Task: estimate the PBE0-D3(BJ)//ωB97X-D3(BJ) result for gaseous Si(NH2) (name: amidosilicon) (remark: not checked against measurements).
Answer: vertical IP 7.03 eV and adiabatic ionization energy (AIE) 6.96 eV

Q: What does PBE0-D3(BJ)/SMD//B3LYP-D4 give for the Ge-Ge bond oxidation by aqueous H₂O₂ in wet etching of germanium (modeled as a Ge(GeH₃)F₂-GeH₃ cluster) (3 more waters included explicitly, 1 mol dm⁻³ etchant, oxidation proceeds stepwise) (remark: this method missed its lab check)?
A: The Gibbs energy change ΔG for forming the prereaction complex from the separated reactants at 25 °C is 27.0 kJ/mol, the Gibbs free energy of the first transition state (Ge-O bond formation and 2 H transfers) relative to the separated reactants at 25 °C is 55.7 kJ/mol, the free energy ΔG of the reaction intermediate referenced to infinitely separated reactants (adduct, 25 °C) is 50.1 kJ/mol, the Gibbs free energy of TS2 (Ge–O bond formation, Ge–Ge and O–O bond cleavage) relative to the separated reactants at 25 °C is 106.3 kJ/mol and the product-complex free energy at 25 °C, referenced to the free reactants is -332.6 kJ/mol.

Q: What does transition-state theory on rev-vdW-DF2//r2SCAN+rVV10 give for the etch step (*GeH)(*Si)2SiF + HF(g) + H2O(g) → (*Si)2SiF2 + *GeH2 + H2O(g) (HF breaking the Si-Ge dimer bond, with H2O as the proton's relay) on hydrogen-passivated Si₀.₅Ge₀.₅(100)-2×1 surface with a single H bonded to every dimer atom (target Si bound before the step to F at 1.62 Å, Ge at 2.46 Å and two Si neighbours at 2.35 and 2.36 Å, 2.46 Å bond severed, in-plane cell area 1.22 nm²) (remark: r2SCAN+rVV10 missed its lab check on barriers; one random arrangement of the alloy)?
A: The log10 of the rate constant in s⁻¹ for reaction from the adsorbed state at 25 °C is -1.0, the log10 of the rate constant in s⁻¹ for reaction from the adsorbed state at 250 °C is 4.0 and the log10 of the rate constant in s⁻¹ for reaction from the adsorbed state at 600 °C is 6.6.

Q: What does G0W0 from r2SCAN + r2SCAN+rVV10 relaxation energies give for Co at an interstitial site (Coᵢ) in molybdenite (MoS₂) (space group P6₃/mmc, no. 194) (remark: a lower state may be missing; less sure for a partly filled d or f shell; not converged with the cell's size; not checked against measurements)?
A: The acceptor level (0/−1) above Ev is 0.81 eV.